First-principles data

When the gas-phase reaction GaMe2(nPr) → GaMe2 + nPr is calculated with CCSD(T)//PBE0-D3(BJ) (remark: not checked against measurements), the BDE_298 is 306.0 kJ mol⁻¹.
When the gas-phase reaction SnI2 → SnI + I is calculated with ωB97M-V//PBE0-D3(BJ) (remark: spin-orbit coupling is treated only roughly), the BDE_298 is 237.9 kJ mol⁻¹, the Gibbs free energy of reaction at 298 K and 1 bar is 204 kJ mol⁻¹, the Gibbs free energy of reaction at 500 K and 1 bar is 181 kJ mol⁻¹ and the Gibbs free energy of reaction at 700 K and 1 bar is 157 kJ mol⁻¹.